Relaxed structures from a DFT study of an O vacancy near the interface of Hf0.5Zr0.5O2/SiO2 on Si(001)

They can include metastable forms and reference structures, such as a clean host or a free molecule. Learned potentials proposed many of the starting structures, and made any amorphous part.

A periodic cell (H4Hf17O129Si122Zr16, charge +1, net moment 1 μB), relaxed in r2SCAN:
288
Lattice="10.8885 0 0 0 10.8885 0 1.0861 -0.355 38.0228" pbc="T T T"
O 2.859 2.738 0.137
O 8.321 8.115 0.226
Si 4.035 3.866 0.294
Si 9.465 9.27 0.311
Si 1.605 1.729 0.41
Si 2.016 7.047 0.411
Si 4.112 9.387 0.424
Si 7.213 6.964 0.521
Si 7.517 1.801 0.6
Si 9.188 3.578 0.613
Si 2.837 0.056 1.615
Si 0.249 8.145 1.567
Si 8.486 0.023 1.745
Si 5.675 2.79 1.663
Si 3.039 5.461 1.746
Si 0.112 2.76 1.848
Si 8.323 5.382 1.814
Si 5.638 8.194 1.751
Si 4.274 1.383 2.981
Si 9.791 6.794 3.015
Si 1.54 9.538 3.005
Si 1.562 4.154 3.078
Si 4.352 6.808 3.143
Si 7.033 9.571 3.061
Si 9.795 1.302 3.205
Si 6.931 4.107 3.167
Si 5.628 0.03 4.389
Si 2.93 2.738 4.382
Si 8.353 2.711 4.443
Si 0.218 5.487 4.45
Si 2.917 8.194 4.39
Si 8.405 8.166 4.379
Si 5.652 5.47 4.544
Si 0.265 10.839 4.499
Si 1.609 1.374 5.795
Si 6.982 1.368 5.78
Si 4.252 4.084 5.804
Si 9.731 4.094 5.78
Si 7.06 6.839 5.814
Si 1.571 6.851 5.782
Si 4.284 9.547 5.767
Si 9.738 9.503 5.797
Si 8.362 0.004 7.108
Si 0.21 2.729 7.131
Si 5.635 2.731 7.138
Si 2.91 5.478 7.131
Si 5.658 8.194 7.138
Si 2.95 0.017 7.165
Si 8.392 5.45 7.169
Si 0.207 8.163 7.163
Si 4.313 1.379 8.523
Si 9.711 1.365 8.476
Si 1.556 4.121 8.479
Si 6.992 4.085 8.499
Si 4.288 6.815 8.493
Si 9.744 6.812 8.534
Si 1.567 9.531 8.506
Si 7.025 9.556 8.492
Si 11.049 -0.015 9.83
Si 2.946 2.79 9.819
Si 5.692 0.021 9.866
Si 8.338 2.707 9.852
Si 11.095 5.443 9.877
Si 5.639 5.451 9.859
Si 2.945 8.18 9.865
Si 8.364 8.191 9.858
Si 1.553 1.397 11.064
Si 9.674 4.093 11.185
Si 1.575 6.815 11.219
Si 6.985 6.838 11.198
Si 4.355 9.535 11.203
Si 7.017 1.354 11.287
Si 4.298 4.104 11.257
Si 9.693 9.542 11.26
Si 2.968 0.106 12.382
Si 11.045 2.665 12.427
Si 8.332 5.492 12.543
Si 5.656 2.732 12.636
Si 2.95 5.5 12.605
Si 5.685 8.173 12.639
Si 11.089 8.171 12.566
Si 8.318 -0.044 12.701
Si 1.498 4.048 13.726
Si 1.664 9.61 13.695
Si 4.268 1.326 13.933
Si 9.764 1.338 13.921
Si 9.71 6.825 13.936
Si 6.99 4.155 13.962
Si 4.262 6.88 14.041
Si 7 9.475 14.177
Si 0.544 0.171 15.113
Si 2.584 2.503 15.057
Si 8.675 3.013 15.12
Si 10.897 5.19 15.086
Si 3.294 8.754 15.132
Si 5.077 10.399 15.225
Si 5.837 5.725 15.342
Si 8.212 7.818 15.489
O 1.565 1.346 15.635
O 9.789 4.099 15.676
O 7.025 6.746 15.813
H 0.746 5.816 16.211
O 7.976 2.292 16.404
O 2.982 3.337 16.412
O 11.161 10.171 16.493
O 2.502 8.59 16.608
H 5.293 -0.088 16.651
O 5.139 5.283 16.757
O 8.894 8.025 16.992
Si 1.243 9.23 17.382
Si 2.486 3.459 17.929
Si 7.793 2.661 17.958
O 6.396 3.458 18.146
O 0.992 4.045 18.11
O 11.261 8.123 18.142
Si 5.272 4.615 18.212
O 9.935 5.857 18.212
Si 9.784 7.458 18.223
O 9.17 3.379 18.434
O 2.351 1.91 18.495
O 1.902 10.16 18.593
O 7.539 1.281 18.725
O 3.76 4.136 18.675
Si 10.4 4.397 18.761
Si 2.437 0.568 19.256
O 5.829 5.618 19.358
O 9.147 7.883 19.678
O 6.482 10.015 19.79
Si 7.362 0.465 20.08
O 10.607 4.36 20.347
O 8.928 0.102 20.492
O 3.033 0.547 20.678
Si 6.256 5.275 20.902
O 3.892 8.281 21.045
O 7.723 4.677 21.142
Hf 5.786 8.757 21.128
O 6.755 1.259 21.343
Si 9.134 8.001 21.276
O 5.149 4.223 21.488
O 3.065 5.843 21.527
O 6.162 6.742 21.614
Si 9.586 -0.133 21.923
O 7.743 8.561 21.924
O 10.128 9.171 21.877
Zr 9.564 4.456 22.019
O 2.714 3.241 22.088
Si 3.712 4.506 22.141
Si 3.016 7.375 22.069
O 1.502 7.9 22.106
O 9.388 6.682 22.15
O 11.049 0.436 22.333
Hf 2.946 1.206 22.598
O 5.499 10.004 22.63
O 9.43 2.722 22.957
O 8.644 0.203 23.203
O 11.245 4.917 23.236
Hf 6.646 0.778 23.281
O 2.7 10.144 23.264
Zr 0.885 9.326 23.35
O 4.64 1.663 23.465
Zr 7.514 6.929 23.469
O 3.653 7.446 23.618
O 1.517 1.895 23.78
O 3.697 4.739 23.798
O 6.319 5.299 23.774
O 8.739 5.167 24.022
Hf 10.474 1.557 24.178
Hf 1.779 3.925 24.269
Zr 4.503 9.454 24.439
O 5.972 7.832 24.489
O 6.862 2.223 24.662
Zr 10.432 6.162 24.761
O 0.734 7.893 24.774
O 8.838 7.651 24.853
O 10.85 10.563 24.912
Hf 4.897 6.084 24.959
Zr 7.38 4.068 25.133
O 6.204 10.577 25.087
O 3.622 0.262 25.382
O 11.02 3.129 25.4
O 1.393 5.513 25.538
Zr 4.57 2.204 25.573
O 2.768 2.995 25.885
O 5.425 4.102 25.893
O 3.519 8.661 26.064
O 6.892 6.085 26.281
Hf 2.033 7.293 26.332
O 3.727 6.12 26.602
O 9.848 6.029 26.656
O 8.583 9.764 26.697
Hf 8.371 7.633 26.869
Hf 10.477 10.413 26.948
O 9.943 1.471 27.032
O 7.892 3.654 27.031
O 1.511 0.779 27.114
O 1.257 9.12 27.132
Zr 6.589 10.508 27.111
Zr 3.052 10.401 27.151
O 4.983 1.216 27.305
Hf 0.994 2.695 27.266
O 6.611 8.522 27.645
Zr 6.584 4.984 28.032
O 9.982 7.937 28.147
O 7.362 1.101 28.326
O 10.425 3.916 28.27
O 1.785 6.762 28.274
O 2.347 3.671 28.413
Hf 8.914 2.483 28.465
O 4.953 3.8 28.577
Zr 3.402 5.408 28.618
O 8.094 6.18 28.67
Hf 10.034 5.854 28.863
O 5.222 6.393 28.967
O 10.555 10.37 29.031
Zr 5.678 2.024 29.191
Zr 11.652 8.549 29.221
O 2.695 9.654 29.185
O 5.416 10.303 29.341
O 0.889 1.893 29.496
O 7.351 3.493 29.496
Hf 5.881 8.233 29.518
O 3.84 1.466 29.915
Hf 2.387 2.888 30.336
O 11.011 6.94 30.308
O 9.244 1.884 30.392
O 2.901 5.041 30.481
O 7.486 8.172 30.534
Hf 3.77 10.363 30.616
Zr 10.869 0.515 30.764
O 9.6 4.66 30.827
O 4.594 8.529 31.061
O 11.626 9.377 31.121
O 5.87 2.543 31.317
Zr 7.946 3.254 31.53
O 2.046 0.865 31.651
O 1.08 3.64 31.78
Si 10.611 4.476 32.065
Si 7.736 8.413 32.11
O 3.523 3.329 32.19
O 7.104 4.986 32.166
O 2.436 7.202 32.342
Hf 11.148 7.833 32.343
O 7.489 9.982 32.398
O 9.886 0.214 32.499
O 9.171 7.84 32.462
Si 4.884 2.586 32.612
Zr 2.546 5.156 32.603
O 7.748 1.728 32.781
O 11.261 5.773 32.764
O 3.233 9.827 32.759
O 4.345 1.075 32.945
O 6.511 7.621 32.925
Si 8.384 0.28 33.077
Si 2.807 0.472 33.061
O 4.756 5.946 33.073
Hf 4.079 7.947 33.092
O 9.761 3.577 33.161
Si 6.407 5.957 33.221
O 5.469 3.316 33.947
O 11.241 8.726 34.1
O 1.973 0.79 34.369
O 2.455 5.217 34.557
O 7.217 5.825 34.627
O 8.201 0.054 34.685
Si 9.991 3.422 34.826
O 3.422 7.631 34.94
O 11.521 2.869 35.147
O 8.799 2.493 35.361
O 3.496 2.559 35.404
O 9.66 4.9 35.378
O 9.287 7.459 35.384
Si 1.975 1.953 35.516
Si 5.12 2.822 35.482
Si 10.775 8.144 35.522
Si 8.515 6.05 35.593
Si 2.458 6.468 35.585
Si 7.798 1.249 35.694
O 6.191 1.592 35.661
O 11.841 6.984 35.893
O 5.435 3.845 36.713
O 10.82 9.244 36.741
O 1.889 1.258 36.977
O 2.901 5.884 37.033
O 7.891 5.976 37.09
O 8.157 0.786 37.185
H 5.844 9.594 37.23
H 10.751 3.639 37.301
O 4.107 7.9 37.984

A periodic cell (H4Hf17O129Si122Zr16), relaxed in r2SCAN:
288
Lattice="10.8885 0 0 0 10.8885 0 1.0861 -0.355 38.0228" pbc="T T T"
O 2.842 2.742 0.145
O 8.301 8.129 0.195
Si 4.027 3.861 0.288
Si 9.456 9.275 0.259
Si 1.584 1.739 0.414
Si 1.998 7.055 0.379
Si 4.089 9.401 0.427
Si 7.195 6.977 0.491
Si 7.503 1.806 0.571
Si 9.169 3.588 0.607
Si 0.228 8.15 1.545
Si 2.81 0.062 1.624
Si 8.473 0.026 1.716
Si 5.661 2.784 1.657
Si 3.018 5.469 1.725
Si 5.62 8.199 1.742
Si 8.294 5.393 1.803
Si 0.088 2.77 1.852
Si 4.252 1.39 2.987
Si 9.765 6.806 3.006
Si 1.508 9.54 3.005
Si 7.015 9.582 3.049
Si 1.542 4.167 3.075
Si 4.324 6.815 3.136
Si 9.764 1.306 3.199
Si 6.907 4.113 3.165
Si 5.606 0.034 4.392
Si 2.905 2.749 4.388
Si 8.326 2.715 4.45
Si 0.191 5.498 4.449
Si 2.888 8.199 4.396
Si 8.379 8.177 4.379
Si 0.231 -0.043 4.503
Si 5.621 5.475 4.544
Si 1.577 1.383 5.801
Si 6.952 1.375 5.795
Si 4.223 4.094 5.817
Si 9.705 4.104 5.788
Si 7.029 6.848 5.818
Si 1.538 6.858 5.796
Si 9.704 9.512 5.809
Si 4.256 9.555 5.777
Si 8.327 0.008 7.132
Si 11.069 2.739 7.149
Si 2.918 0.029 7.177
Si 5.605 2.741 7.157
Si 2.876 5.482 7.152
Si 8.36 5.461 7.18
Si 5.627 8.201 7.154
Si 11.059 8.171 7.18
Si 4.275 1.395 8.545
Si 9.677 1.376 8.497
Si 1.523 4.128 8.513
Si 6.963 4.097 8.521
Si 4.253 6.823 8.513
Si 1.531 9.543 8.521
Si 6.987 9.561 8.525
Si 9.704 6.822 8.559
Si 5.646 0.036 9.892
Si 11.015 -0.004 9.854
Si 8.309 2.721 9.881
Si 2.914 2.799 9.864
Si 5.603 5.459 9.885
Si 11.055 5.455 9.909
Si 2.904 8.189 9.884
Si 8.321 8.189 9.904
Si 1.516 1.399 11.105
Si 9.643 4.102 11.231
Si 4.301 9.549 11.227
Si 6.974 1.376 11.311
Si 4.269 4.125 11.307
Si 1.536 6.829 11.253
Si 6.934 6.831 11.253
Si 9.659 9.553 11.291
Si 2.911 0.096 12.437
Si 11.027 2.681 12.477
Si 8.28 5.474 12.606
Si 11.053 8.183 12.608
Si 8.273 -0.023 12.717
Si 5.625 2.745 12.692
Si 2.916 5.531 12.654
Si 5.615 8.193 12.668
Si 1.491 4.059 13.785
Si 1.605 9.619 13.782
Si 9.719 1.353 13.944
Si 4.219 1.331 13.964
Si 9.657 6.84 13.963
Si 6.952 4.141 14.071
Si 4.185 6.947 14.111
Si 6.935 9.504 14.177
Si 2.567 2.507 15.141
Si 10.876 5.221 15.102
Si 0.468 0.194 15.179
Si 8.676 2.992 15.225
Si 3.211 8.824 15.288
Si 5.041 10.43 15.276
Si 5.778 5.776 15.366
Si 8.153 7.875 15.489
O 1.492 1.381 15.639
O 9.794 4.11 15.709
O 6.984 6.783 15.82
H 0.77 5.888 16.166
O 3.02 3.21 16.535
O 8.145 2.207 16.558
O 11.076 10.268 16.578
H 5.329 -0.022 16.673
O 5.036 5.387 16.769
O 2.433 8.776 16.769
O 8.806 8.184 16.973
Si 1.168 9.429 17.582
O 6.421 3.542 17.931
O 9.883 5.97 17.94
Si 2.471 3.422 18.043
O 0.998 4.144 18.004
Si 7.827 2.743 18.054
Si 5.251 4.632 18.176
Si 9.688 7.559 18.193
O 11.143 8.259 18.224
O 9.194 3.515 18.526
Si 10.429 4.595 18.611
O 3.769 4.178 18.707
O 2.253 2.035 18.817
O 1.732 10.365 18.776
O 7.446 1.545 19.043
O 5.909 5.57 19.326
O 8.946 7.761 19.647
Si 1.794 0.793 19.741
O 6.854 10.05 19.98
O 9.371 0.335 20.205
Si 7.739 0.519 20.243
O 10.722 4.87 20.17
Si 6.434 5.219 20.823
O 2.874 0.593 20.936
Si 10.646 1.009 20.955
O 7.886 4.567 21.072
Si 9.257 8.004 21.226
Hf 6.105 8.838 21.328
O 5.376 4.159 21.49
O 6.452 6.702 21.507
O 10.479 8.936 21.491
O 7.378 1.073 21.707
O 3.361 5.76 21.702
O 10.248 2.425 21.773
Zr 9.795 4.458 21.811
O 4.242 8.25 21.927
O 9.405 6.611 22.094
O 7.949 8.613 22.096
O 2.941 3.146 22.212
Si 3.981 4.365 22.245
O 1.642 7.681 22.157
O 11.01 0.239 22.364
Si 3.112 7.189 22.4
O 5.45 10.326 22.573
Hf 3.245 1.034 22.826
Zr 0.75 9.21 23.112
O 11.375 4.794 23.152
O 2.635 9.961 23.311
Zr 7.668 6.656 23.366
Hf 6.692 0.854 23.559
O 5.019 1.964 23.583
O 1.661 1.796 23.739
Hf 10.504 1.538 23.923
O 3.919 4.594 23.902
O 8.936 4.887 23.949
O 6.536 5.029 23.851
O 8.506 2.039 23.985
O 3.419 7.201 24.075
O 5.951 7.627 24.088
Zr 4.511 9.206 24.142
Hf 1.917 3.817 24.194
O 11.549 7.829 24.693
Zr 10.508 6.019 24.771
O 8.807 7.47 24.835
O 10.679 10.649 24.784
O 6.339 10.159 24.894
Hf 5.11 5.941 25.023
O 3.798 0.342 25.07
Zr 7.6 3.635 25.057
O 11.067 3.072 25.274
O 1.473 5.471 25.489
O 6.688 1.681 25.565
Zr 4.629 2.224 25.755
O 2.778 3.002 25.928
O 5.665 4.035 25.97
Hf 2.22 7.321 26.048
O 3.776 8.774 26.061
O 6.779 6.278 26.357
O 3.839 6.052 26.556
O 8.692 9.749 26.583
O 9.858 5.991 26.654
Zr 6.894 -0.245 26.797
Hf 8.372 7.586 26.836
Hf 10.596 10.448 26.824
O 1.526 0.788 26.903
O 1.331 9.123 26.909
Zr 3.093 10.479 26.945
O 8.066 3.752 26.97
O 9.999 1.476 27.11
Hf 0.982 2.725 27.18
O 4.788 0.882 27.376
O 6.571 8.8 27.612
Zr 6.56 4.926 27.942
O 1.945 6.867 28.086
O 10.021 7.918 28.1
O 7.349 1.132 28.239
O 10.458 3.922 28.258
O 2.301 3.75 28.371
Hf 8.943 2.509 28.457
O 4.959 3.652 28.483
Zr 3.411 5.463 28.546
O 8.088 6.174 28.603
Hf 10.019 5.859 28.819
O 5.266 6.402 28.913
O 2.835 9.704 28.929
O 10.667 10.332 28.923
Zr 0.883 8.513 29.043
Zr 5.664 1.876 29.262
O 0.952 1.863 29.421
Hf 5.817 8.334 29.448
O 7.346 3.462 29.469
O 5.458 10.473 29.713
O 3.774 1.497 29.941
O 11.13 6.929 30.196
Hf 2.392 2.952 30.267
O 9.302 1.876 30.352
O 2.942 5.091 30.437
O 7.421 8.2 30.444
Hf 3.651 10.359 30.583
Zr 10.93 0.485 30.66
O 9.589 4.678 30.796
O 4.458 8.472 30.963
O 0.966 9.361 30.968
O 5.879 2.513 31.323
Zr 7.961 3.25 31.484
O 2.018 0.865 31.672
O 1.083 3.682 31.717
Si 10.614 4.509 32.024
Si 7.751 8.411 32.011
O 3.532 3.362 32.141
O 7.113 4.959 32.146
Hf 11.205 7.867 32.218
O 2.434 7.218 32.333
O 9.214 7.853 32.272
O 9.921 0.108 32.382
O 7.505 9.961 32.379
Zr 2.553 5.178 32.547
Si 4.869 2.602 32.599
O 7.834 1.708 32.72
O 11.261 5.817 32.704
O 6.544 7.608 32.843
O 3.258 9.842 32.77
Si 8.441 0.248 33.013
O 4.315 1.119 32.991
O 4.768 5.957 33.032
Hf 4.097 7.96 33.029
Si 2.799 0.481 33.069
O 9.792 3.604 33.136
Si 6.415 5.956 33.175
O 5.463 3.337 33.931
O 11.224 8.724 34.009
O 1.961 0.783 34.383
O 2.466 5.22 34.511
O 8.273 0.067 34.635
O 7.217 5.839 34.589
Si 10.008 3.446 34.797
O 3.447 7.634 34.892
O 11.532 2.889 35.139
O 8.813 2.514 35.323
O 9.284 7.471 35.323
O 3.505 2.55 35.409
O 9.665 4.918 35.36
Si 10.777 8.151 35.442
Si 1.977 1.958 35.513
Si 5.131 2.813 35.458
Si 2.472 6.48 35.528
Si 7.829 1.254 35.638
O 6.218 1.588 35.602
Si 8.513 6.065 35.555
O 11.851 7.002 35.818
O 5.447 3.817 36.707
O 10.813 9.235 36.685
O 1.873 1.274 36.98
O 2.892 5.907 36.991
O 8.169 0.803 37.142
O 7.885 5.999 37.053
H 5.823 9.623 37.24
H 10.739 3.652 37.298
O 4.088 7.916 37.973

A periodic cell (H4Hf17O129Si122Zr16, charge +2), relaxed in HSE06:
288
Lattice="10.8885 0 0 0 10.8885 0 1.0861 -0.355 38.0228" pbc="T T T"
O 2.852 2.729 0.136
O 8.315 8.104 0.219
Si 4.022 3.857 0.316
Si 9.449 9.263 0.328
Si 1.598 1.727 0.424
Si 2.006 7.062 0.41
Si 4.101 9.396 0.443
Si 7.194 6.968 0.524
Si 7.497 1.798 0.624
Si 9.163 3.568 0.638
Si 2.823 0.056 1.632
Si 0.236 8.143 1.577
Si 5.657 2.784 1.683
Si 3.017 5.461 1.742
Si 8.467 0.013 1.756
Si 8.3 5.382 1.819
Si 5.624 8.193 1.76
Si 0.099 2.756 1.855
Si 4.258 1.379 2.997
Si 9.775 6.788 3.018
Si 1.525 9.535 3.013
Si 1.547 4.152 3.081
Si 4.337 6.8 3.143
Si 7.018 9.564 3.072
Si 9.783 1.294 3.206
Si 6.915 4.105 3.175
Si 5.614 0.024 4.395
Si 2.914 2.737 4.388
Si 8.341 2.705 4.441
Si 2.905 8.188 4.389
Si 8.394 8.159 4.383
Si 0.202 5.482 4.451
Si 5.635 5.464 4.549
Si 0.251 10.833 4.504
Si 1.596 1.368 5.796
Si 6.972 1.362 5.779
Si 4.239 4.077 5.808
Si 9.719 4.086 5.778
Si 1.56 6.844 5.779
Si 7.048 6.831 5.814
Si 4.271 9.538 5.768
Si 9.727 9.495 5.799
Si 8.351 -0.003 7.104
Si 5.625 2.723 7.135
Si 11.086 2.722 7.128
Si 2.898 5.473 7.128
Si 5.647 8.187 7.135
Si 2.939 0.01 7.161
Si 8.38 5.441 7.165
Si 11.087 8.155 7.16
Si 4.304 1.368 8.517
Si 9.701 1.356 8.47
Si 1.546 4.113 8.472
Si 6.984 4.074 8.494
Si 4.279 6.806 8.487
Si 9.736 6.802 8.526
Si 1.559 9.522 8.5
Si 7.016 9.547 8.485
Si 11.04 -0.025 9.819
Si 8.329 2.697 9.845
Si 2.937 2.781 9.807
Si 5.631 5.44 9.848
Si 8.357 8.18 9.847
Si 5.685 0.011 9.856
Si 11.088 5.434 9.867
Si 2.939 8.172 9.857
Si 1.546 1.386 11.048
Si 4.291 4.092 11.244
Si 9.669 4.082 11.173
Si 1.569 6.804 11.208
Si 6.979 6.824 11.183
Si 4.353 9.523 11.193
Si 9.686 9.531 11.245
Si 7.01 1.342 11.277
Si 2.965 0.098 12.361
Si 11.04 2.654 12.412
Si 8.327 5.479 12.527
Si 11.082 8.16 12.548
Si 5.648 2.721 12.622
Si 2.946 5.487 12.589
Si 5.686 8.159 12.623
Si 8.313 -0.058 12.685
Si 1.497 4.033 13.71
Si 1.662 9.6 13.669
Si 4.26 1.312 13.914
Si 9.76 1.324 13.901
Si 6.989 4.139 13.944
Si 9.707 6.812 13.917
Si 4.264 6.863 14.02
Si 7.002 9.458 14.158
Si 2.579 2.487 15.044
Si 0.545 0.162 15.084
Si 8.673 2.997 15.105
Si 10.889 5.171 15.061
Si 3.295 8.738 15.093
Si 5.075 10.38 15.192
Si 5.846 5.715 15.32
Si 8.215 7.802 15.475
O 1.558 1.334 15.622
O 9.782 4.085 15.653
O 7.025 6.738 15.795
H 0.727 5.786 16.2
O 7.992 2.286 16.41
O 2.977 3.316 16.406
O 11.16 10.154 16.463
H 5.286 -0.115 16.621
O 2.503 8.571 16.573
O 5.172 5.264 16.748
O 8.895 7.986 16.993
Si 1.247 9.213 17.336
Si 2.514 3.45 17.924
Si 7.824 2.659 17.957
O 11.27 8.12 18.123
O 6.434 3.458 18.17
O 1.025 4.032 18.151
Si 5.302 4.606 18.2
Si 9.802 7.447 18.215
O 9.968 5.849 18.257
O 9.202 3.368 18.441
O 2.403 1.908 18.52
O 1.913 10.15 18.545
O 3.792 4.129 18.662
O 7.568 1.288 18.75
Si 10.429 4.383 18.775
Si 2.439 0.542 19.227
O 5.849 5.608 19.361
O 9.184 7.887 19.687
O 6.489 10.016 19.812
Si 7.379 0.459 20.086
O 10.61 4.33 20.371
O 8.938 0.084 20.514
O 2.974 0.482 20.677
Si 6.283 5.273 20.895
O 3.921 8.28 21.143
Hf 5.815 8.748 21.146
O 7.744 4.679 21.171
Si 9.161 7.997 21.276
O 6.767 1.23 21.367
O 5.172 4.245 21.507
O 3.067 5.856 21.606
O 6.2 6.739 21.615
Si 9.602 -0.154 21.934
O 7.769 8.555 21.933
O 10.146 9.158 21.915
Zr 9.582 4.465 22.024
O 2.776 3.231 22.083
Si 3.026 7.385 22.145
Si 3.741 4.512 22.164
O 9.399 6.677 22.158
O 1.528 7.944 22.163
O 11.066 0.418 22.348
Hf 2.933 1.214 22.558
O 5.52 9.974 22.682
O 9.425 2.747 22.99
O 8.674 0.208 23.218
Hf 6.671 0.749 23.287
O 11.25 4.906 23.281
Zr 0.897 9.344 23.4
O 2.714 10.194 23.417
O 4.604 1.532 23.531
Zr 7.532 6.922 23.46
O 1.525 1.92 23.747
O 3.612 7.459 23.72
O 3.726 4.716 23.825
O 6.348 5.298 23.786
O 8.753 5.184 24.041
Hf 10.494 1.565 24.152
Hf 1.797 3.925 24.316
O 5.973 7.824 24.458
Zr 4.515 9.48 24.474
O 6.83 2.252 24.613
Zr 10.444 6.169 24.774
O 0.743 7.905 24.809
O 8.852 7.659 24.85
O 10.866 10.586 24.932
Hf 4.928 6.082 24.969
Zr 7.402 4.068 25.123
O 6.257 10.533 25.129
O 11.06 3.082 25.432
Zr 4.63 2.23 25.568
O 1.386 5.517 25.566
O 3.833 0.189 25.682
O 2.798 2.952 25.896
O 5.467 4.123 25.908
O 3.63 8.65 26.185
O 6.914 6.093 26.274
Hf 2.084 7.286 26.328
O 9.824 6.005 26.649
O 3.735 6.079 26.592
O 8.613 9.832 26.714
Hf 8.386 7.633 26.847
O 7.876 3.615 27.037
Hf 10.536 10.427 26.97
O 9.977 1.466 27.094
Zr 6.717 10.561 27.128
O 1.562 0.723 27.153
O 5.366 1.466 27.241
O 1.294 9.094 27.162
Hf 1.018 2.645 27.297
Zr 3.044 10.29 27.329
O 6.648 8.57 27.561
Zr 6.601 4.991 27.996
O 9.98 7.922 28.119
O 10.436 3.897 28.289
O 1.837 6.79 28.274
O 2.366 3.65 28.422
O 7.41 0.987 28.538
Hf 8.935 2.476 28.507
O 4.969 3.867 28.596
Zr 3.388 5.396 28.612
O 8.072 6.195 28.659
O 4.938 10.105 28.69
Hf 10.003 5.827 28.862
O 5.202 6.413 28.923
O 10.515 10.357 29.039
Zr 5.726 2.136 29.181
Zr 11.577 8.522 29.251
O 2.455 9.725 29.325
Hf 5.772 8.252 29.373
O 0.923 1.865 29.506
O 7.369 3.51 29.497
O 3.923 1.457 29.897
O 10.992 6.898 30.284
O 9.283 1.918 30.418
Hf 2.401 2.891 30.355
O 7.377 8.351 30.416
O 2.918 5.029 30.466
Hf 3.64 10.426 30.633
Zr 10.845 0.502 30.768
O 9.594 4.657 30.836
O 4.64 8.726 30.999
O 11.498 9.356 31.14
O 5.88 2.578 31.33
O 2.063 0.87 31.641
Zr 7.953 3.277 31.565
O 1.091 3.662 31.757
Si 7.678 8.473 31.999
Si 10.618 4.476 32.065
O 3.526 3.342 32.185
O 7.108 4.998 32.17
O 2.453 7.223 32.288
O 9.099 7.847 32.323
Hf 11.071 7.827 32.367
O 7.477 10.025 32.379
O 9.875 0.242 32.494
Si 4.888 2.607 32.624
Zr 2.558 5.188 32.591
O 11.27 5.778 32.75
O 3.193 9.852 32.738
O 7.754 1.75 32.776
O 6.476 7.648 32.816
O 4.339 1.088 32.932
O 4.753 5.978 33.032
Si 8.378 0.301 33.085
Si 2.807 0.498 33.084
Hf 4.078 7.974 33.064
O 9.774 3.584 33.161
Si 6.404 5.997 33.192
O 5.455 3.328 33.96
O 11.16 8.751 34.086
O 1.954 0.825 34.365
O 2.477 5.267 34.523
O 7.193 5.91 34.602
O 8.185 0.066 34.681
Si 9.985 3.434 34.841
O 3.434 7.669 34.893
O 11.52 2.898 35.158
O 8.803 2.487 35.346
O 3.489 2.566 35.399
O 9.612 4.91 35.361
O 9.279 7.466 35.372
Si 1.967 1.973 35.538
Si 5.112 2.827 35.501
Si 10.753 8.164 35.53
O 6.189 1.601 35.648
Si 8.485 6.074 35.595
Si 2.472 6.51 35.564
Si 7.793 1.257 35.704
O 11.852 7.02 35.83
O 5.428 3.838 36.73
O 10.811 9.241 36.754
O 1.887 1.261 36.98
O 2.9 5.932 37.006
O 7.863 5.998 37.082
O 8.148 0.806 37.191
H 5.83 9.607 37.249
H 10.697 3.615 37.31
O 4.093 7.917 37.993
